PBEsol run on La adatom on LaSi₂(101) (ThSi₂-type, Si-terminated), outermost atoms shifted to the lowest-energy configuration found without enlarging the as-cut cell (remark: not checked against measurements; its lowest form is La on Si's site plus Si adatom; this form of the face wouldn't be stable in equilibrium) finished: E_f^eff at 300 °C (relative to stoichiometric bulk) = 1.56 eV
RPBE run on Ti vacancy on Si/Ti-terminated C54 TiSi2(100), ideal bulk-terminated cut, axes labelled a < b < c (remark: not checked against measurements; may depend on the cell's size; may not be converged with the cell's size; this ideal face wouldn't be stable in equilibrium) finished: E_f^eff at 300 °C (relative to stoichiometric bulk) = -1.13 eV
r2SCAN run on Si monovacancy on the mixed Si–W termination of C11b WSi₂(103), ideal, unreconstructed surface (remark: not checked against measurements; this ideal face wouldn't be stable in equilibrium; may not be converged with the cell's size) finished: E_f^eff at 300 °C (relative to stoichiometric bulk) = 1.34 eV
RPBE run on Si vacancy on Ru/Si-terminated Pnma Ru2Si(100), most stable termination, unreconstructed (remark: not checked against measurements; its lowest form is Ru vacancy plus Ru on Si's site; a lower form of the defect may exist; may depend on the cell's size; uses lower magnetic states in which it wasn't relaxed; this ideal face wouldn't be stable in equilibrium) finished: E_f^eff at 300 °C (relative to stoichiometric bulk) = 1.24 eV
PBEsol run on the Si adatom on Mo/Si-terminated C11b MoSi2(103), ideal cut (remark: not checked against measurements; this ideal face wouldn't be stable in equilibrium; may not be converged with the cell's size) finished: E_f^eff at 300 °C (relative to stoichiometric bulk) = 0.06 eV